Simulation summary

* single Ta atom on S-deficient freestanding monolayer 1H-WS$_{2}$, two neighbouring S atoms removed from the top surface: r2SCAN+rVV10 (remark: this method missed its lab check; the highest hop lies on one face, not in the crossing) transition-state energy relative to the isolated atom, for passage through the sheet -2.27 eV, saddle-point energy for Ta permeation through the sheet, relative to bulk Ta 6.04 eV, saddle-point energy for permeation through the sheet, relative to an adatom on the pristine sheet 0.09 eV
* single Ir atom on freestanding h-BN monolayer with a 21.8° tilt grain boundary of pentagon-heptagon (5-7) pairs containing N-N bonds: RPBE on r2SCAN+rVV10 geometries (remark: the same calculation in r2SCAN+rVV10 missed its lab check; the highest hop lies on one face, not in the crossing) transition-state energy relative to the isolated atom, for passage through the sheet 0.08 eV, saddle-point energy for permeation through the sheet, relative to an adatom on the pristine sheet 0.32 eV
* one Cs atom on free-standing pristine monolayer 1T-PtSe2: HSE06+rVV10 on r2SCAN+rVV10 geometries (remark: the same calculation in r2SCAN+rVV10 missed its lab check; may not be converged) transition-state energy relative to the isolated atom, for passage through the sheet 4.25 eV
* one Hf atom on free-standing monolayer 1T-SnS2 with two S vacancies, one in each face and as close as they can be: rev-vdW-DF2 on r2SCAN+rVV10 geometries (remark: the same calculation in r2SCAN+rVV10 missed its lab check) transition-state energy relative to the isolated atom, for passage through the sheet -6.13 eV, saddle-point energy for permeation through the sheet, relative to an adatom on the pristine sheet 0.73 eV